{"formula": "thermal ALD of Ir on Ir(100) using Ir(acac)3 and NH3", "case": "doses: 10 Pa for 2 s then 100 Pa for 10 s, with 5 s purges, acac: acetylacetonate", "xc": "a mean-field microkinetic model on rev-vdW-DF2 (worse than guessing on published processes)", "remark": "this model missed its lab check; the model has no sink for the precursor's carbon, so any that stays limits growth; saturation is unsure, as dense layers rebuild the surface; self-limited growth", "net growth per cycle of iridium at a deposition temperature of 400 °C [atoms/nm²]": 0.31}